First-principles data

r²SCAN predicts that cubic perovskite KSnI3 (Pm-3m) has a computed lowest direct band-gap energy E_dir of 0.450 eV. PBEsol gives a nanosheet of SnSeS an ionisation energy of 6.28 eV. PBEsol predicts that ThSbS (P4/nmm, no. 129) has a min. optical phonon freq. at Γ (imag. as negative) of 62.71 cm-1. PBEsol gives NaLaZr2O6 (Imm2) (+2% uniaxial strain along [010], other dimensions held) a total energy per atom referenced to zero strain of 4.058 meV per atom and a longitudinal stress in uniaxial tension (+) or compression (−) of 5.147 GPa. PET-OMat-S (machine-learned potential) gives L12 FePd3 a polycrystalline longitudinal sound velocity of 4.684 km s⁻¹, a polycrystalline shear wave velocity of 2.487 km s⁻¹ and a ΘD (elastic) of 337.8 K. MACE-MPA-0 (machine-learned potential) gives Ni2GeSi (P21/m) (remark: without LO-TO splitting) a highest-frequency Γ mode without LO–TO splitting of 355 cm-1. vdW-DF-cx predicts that PtWS4 (P2/m) has a density of states within about 0.2 eV of the Fermi energy of 0.475 states/eV per atom. rev-vdW-DF2 predicts that Ge2As2Te5 (P-3m1, no. 164) ((0001) in-plane biaxial strain of -3%) has an εzz (z normal to the (0001) plane) of 3.506 %. rSCAN gives AlNbC2 (P3m1) (remark: doubtful: it includes the strain energy of another functional's geometry) an enthalpy of formation of -0.09 eV atom⁻¹. PBEsol gives TiCoNi2Si4 (Pm) an enthalpy of formation of -0.47 eV atom⁻¹. PBE predicts that Cd3SeTe2 (Imm2, no. 44) ((001) in-plane biaxial strain of +2.25%) has a computed bandgap of 0.35 eV. LDA predicts that CdZnSSe (P3m1) has an average volume per atom of 22.6 Å³ per atom.